First-principles data

DFT-r2SCAN gives Y5Pt2Bi (space group I4/mcm) a G of 24 GPa and a Young's modulus E of 64 GPa.
r²SCAN+rVV10 gives In2SnO4 (space group P21/c) an E_form of -1.7 eV atom⁻¹.
r²SCAN+rVV10 predicts that AgGaSnO2 (space group P2/m) has a total magnetic moment per atom of 0.0 μB per atom.
r²SCAN+rVV10 predicts that Ba3Mn2Cu4As2Te4 (space group I4/mmm) has an E_form of -0.9 eV atom⁻¹.
r²SCAN+U predicts that K3Cu2O5 (space group Cmmm) has a volume per atom of 18 Å^3/atom.
r²SCAN+rVV10 predicts that RuSb (space group P63/mmc) has a density of 9.84 g/cm3, a cohesive energy E_c of 4.84 eV atom⁻¹ and a density of states at the Fermi energy of 0.562 per eV per atom.
r²SCAN+rVV10 gives Mg2WSe5 (space group Pc) an E_form of -0.9 eV atom⁻¹.
DFT-r2SCAN predicts that TaVC (space group P3m1) has a total magnetic moment per atom of 0.0 μB per atom.